First-principles data

## Hg5SnSe4Te2 [Pmm2]
BLYP results
theoretical band gap: 0.00 eV

## tetragonal Ti4FeCu3 [P4/mmm]
DFT (r2SCAN) results
remark: doubtful
net magnetic moment: 0.28 μB/atom